Calculated properties

Q: What does DFT-r2SCAN give for Th7B2C3 (P2/m)?
A: The average volume per atom is 21.9 Å³ per atom.

Q: What does DFT-r2SCAN give for triclinic K$_{3}$SbS$_{2}$F$_{4}$ (P$\bar{1}$, triclinic)?
A: The ΔH$_{f}$ is -2.16 eV per atom.

Task: estimate the DFT-r2SCAN result for LaFeReO6 (P1).
Answer: maximum local magnetic moment 3.73 μ_B, magnetization 0.41 T, magnitude of the spin polarisation of the Fermi-level density of states 100 % and energy advantage of parallel spin alignment over the best alternative arrangement 120 meV per magnetic atom

Task: estimate the DFT-HSE06 result for orthorhombic CdBaOS (Cmcm, orthorhombic).
Answer: calculated E$_{gap}$ 2.78 eV

Task: estimate the r2SCAN+rVV10 result for AgZn2InS4 (Pc).
Answer: crystal density 4.63 g cm⁻³, formation energy with respect to competing phases 9 meV atom⁻¹ and cohesive energy E$_{c}$ 3.44 eV per atom

Task: estimate the r2SCAN+D4 result for HgC2H6 (Pnnm).
Answer: calculated E$_{gap}$ 4.41 eV

Q: What does r2SCAN+rVV10 give for monoclinic HfSe$_{2}$S$_{3}$ (P2$_{1}$/m, monoclinic)?
A: The ΔH$_{f}$ is -0.71 eV per atom.

Q: What does DFT-PBE give for tetragonal Ti$_{4}$SiSb$_{2}$ (I4/mcm, tetragonal)?
A: The magnetic moment per atom is 0.00 μ_B/atom.

Q: What does r2SCAN+U give for AgWF₈ (#11)?
A: The calculated smallest direct band-gap energy E$_{g}$,dir is 1.24 eV.

Task: estimate the DFT-HSE06 result for Ba2PbTiO6 (P4/mmm).
Answer: average volume per atom 14.1 Å³ per atom

Q: What does DFT-PBE give for orthorhombic KBr$_{3}$ (Pnma, orthorhombic)?
A: The calculated E$_{gap}$ is 2.20 eV.

Task: estimate the r2SCAN+rVV10 result for Li2Mn(OH)6 (P1).
Answer: ΔH$_{f}$ -1.52 eV per atom

Task: estimate the DFT-r2SCAN result for orthorhombic TiRbO$_{2}$F (Pmm2, orthorhombic).
Answer: B$_{0}$ 59 GPa

Task: estimate the DFT-r2SCAN result for KNaLi2O2 (P4/nmm).
Answer: calculated smallest direct band-gap energy E$_{g}$,dir 3.81 eV

Q: What does r2SCAN+U give for triclinic PdFeF$_{5}$ (P$\bar{1}$, triclinic)?
A: The crystal density is 4.76 g cm⁻³ and the formation energy with respect to competing phases is 37 meV atom⁻¹.

Q: What does DFT-HSE06 give for rhombohedral PtBeTe$_{3}$ (R$\bar{3}$, rhombohedral)?
A: The calculated E$_{gap}$ is 0.00 eV.

Task: estimate the DFT-r2SCAN result for tetragonal Eu$_{3}$S$_{2}$F$_{4}$ (I4/mmm, tetragonal).
Answer: maximum local magnetic moment 6.38 μ_B, magnetization 1.44 T, magnitude of the spin polarisation of the Fermi-level density of states 100 % and energy advantage of parallel spin alignment over the best alternative arrangement 4 meV per magnetic atom

Task: estimate the DFT-PBE result for cubic NbLi$_{3}$S$_{4}$ (I$\bar{4}$3m, cubic).
Answer: ΔH$_{f}$ -1.05 eV per atom

Q: What does LDA against the same mixture give for Y2Rh3Si (R-3m) (compare: mixture)?
A: The LDA energy relative to the mixture of competing phases is -27 meV atom⁻¹.

Task: estimate the PBEsol+DMFT at 600 K, paramagnetic result for YNi2O4 (I41/a) (double counting: following, kelvin: 600).
Answer: band gap of the paramagnetic state from DMFT 0.0 eV, largest long-lived local moment of the paramagnet along a single axis from dynamical mean-field theory 1.4 μ_B and largest DMFT instantaneous on-site magnetic moment (z component) 1.61 μ_B

Task: estimate the DFT-PBE result for cubic Ga$_{2}$IrMg (Fm$\bar{3}$m, cubic).
Answer: magnetic moment per atom 0.00 μ_B/atom

Task: estimate the DFT-HSE06 result for orthorhombic CeSrN$_{2}$ (Pmmn, orthorhombic).
Answer: calculated smallest direct band-gap energy E$_{g}$,dir 2.34 eV

Task: estimate the r2SCAN+U result for orthorhombic NiK$_{2}$O$_{3}$ (Imma, orthorhombic).
Answer: magnetic moment per atom 0.00 μ_B/atom

Task: estimate the DFT-HSE06 result for Cs2PbCuCl6 (I4/mmm).
Answer: calculated E$_{gap}$ 0.46 eV